DFT results

With PBEsol, we obtain for Ag2In (Fd-3m) a volume per atom of 19.4 Å^3/atom.
With r²SCAN, we obtain for CaBi2ZrO6 (R-3, No. 148) a volume per atom of 15.3 Å^3/atom.
Calculations on C15 NbCr2 (Fd-3m) (+0.5% biaxial strain in the (001) plane) with r²SCAN (remark: without LO-TO splitting) yield a highest optical phonon frequency at Γ of 406 cm^-1.
With PET-OMat-S (machine-learned potential), we obtain for Mg2Ni3In (R-3m, No. 166) a VRH shear modulus G of 44.43 GPa, a Young's modulus (Voigt–Reuss–Hill average) of 116.1 GPa, a C11 of 154.9 GPa, a C12 of 62.77 GPa, a C13 of 73.56 GPa and a C33 of 175.6 GPa.
Calculations on Zr3CuAu2Ga3Sn3 (P-1, No. 2) (ε_biax = -2% in the (010) plane) with r2SCAN+SOC yield a calculated energy band gap of 0.00 eV.
With LDA, we obtain for HfTaMoRu (P4mm, No. 99) a DOS near E_F (about ±0.2 eV) of 0.749 states/eV per atom and an average band velocity magnitude at E_F of 4.019 10⁵ m/s.
Calculations on SbTeSe (C2/m) with PET-OMAD-S (machine-learned potential) yield a B_0 of 30 GPa.
With r²SCAN, we obtain for Cd2Sn2SeTe3 (R3m, No. 160) (remark: without LO-TO splitting) a highest optical phonon frequency at Γ of 141 cm^-1.
Calculations on Mg5ZnTe6 (P-31m, No. 162) (uniaxial strain ε = +2% along [0001]) with PBEsol+D3(BJ) (remark: without LO-TO splitting) yield a highest optical phonon frequency at Γ of 300 cm^-1.
With LDA, we obtain for CuTlSe2 (I-42d, No. 122) a lowest optical-branch frequency at the BZ center (negative for an imaginary mode) of 41.11 cm^-1.
Calculations on Cs3Tl2InO6 (C2/m, No. 12) with PBEsol (remark: doubtful) yield a hole effective mass m_h* harmonically averaged over directions of 1.527 m₀.
With r²SCAN, we obtain for Ta2TiMo9 (Immm) a formation energy of -0.14 eV per atom.
With SevenNet-0 (machine-learned potential), we obtain for BaSrMgTeO6 (Cm) (remark: doubtful: the cell is unstable against strain in DFT) a VRH shear modulus G of 64.34 GPa, a Young's modulus (Voigt–Reuss–Hill average) of 163.0 GPa, a ν_VRH of 0.267, a longitudinal acoustic velocity (polycrystalline average) of 5.889 km/s, a polycrystalline transverse sound velocity of 3.321 km/s and a Debye temperature Θ_D from the average sound velocity of 462.4 K.
With r²SCAN, we obtain for CuAg (P-6m2) a bulk resistivity at room temperature of 3.9 μΩ cm.
With Stillinger-Weber (force field), we obtain for ordered Cd0.5Hg0.5Se (Cm, No. 8) (ε_biax = +0.75% in the (001) plane) an energy relative to the unstrained structure of 0.862 meV per atom and a direction-averaged in-plane stress σ_ip (positive for tension) of 0.653 GPa.
Calculations on zincblende InN (uniaxial strain ε = +2.4% along [111]) with GFN1-xTB (tight binding) yield an energy relative to the unstrained structure of 2.739 meV per atom and a uniaxial stress (tension positive) of 2.238 GPa.
With MACE-MPA-0 (machine-learned potential), we obtain for RbK4CuO2Te (P4/mmm, No. 123) a VRH shear modulus G of 8.51 GPa, a Young's modulus (Voigt–Reuss–Hill average) of 22.53 GPa, a C11 of 37.96 GPa, a C12 of 10.29 GPa, a C13 of 12.98 GPa and a C33 of 43.98 GPa.
With r²SCAN, we obtain for Cr6N (P-31m) (on the lattice of Cr6O) an average distance from each atom to its closest neighbor of 1.910 Å and an average of the 6 shortest interatomic distances from the N site of 1.910 Å.
With PBEsol, we obtain for FrCs2ScF6 (I4/m, No. 87) (remark: doubtful) a hole effective mass m_h* harmonically averaged over directions of 4.394 m₀.
Calculations on AuSn2 (R-3m, No. 166) (sheared by +2.25% between the [11-20] and [0001] axes) with optB88-vdW yield a lowest optical-branch frequency at the BZ center (negative for an imaginary mode) of 81.27 cm^-1.
With r²SCAN, we obtain for La2FeZnO6 (R-3) (at 10 GPa) a DOS near E_F (about ±0.2 eV) of 0.132 states/eV per atom, a near-E_F spin polarization of 99.97 % and a maximum local spin moment of 3.396 μB.
Calculations on Hg3CdSe2Te2 (Pmm2, No. 25) with PBEsol yield a B_0 of 46 GPa.
With LDA, we obtain for Ir2ZnAl (I4/mmm, No. 139) a DOS near E_F (about ±0.4 eV) of 0.328 states/eV per atom.
Calculations on CoB (Pnma, No. 62) (ε_biax = -3% in the (010) plane) with HSE06 (remark: without LO-TO splitting) yield a highest optical phonon frequency at Γ of 717 cm^-1.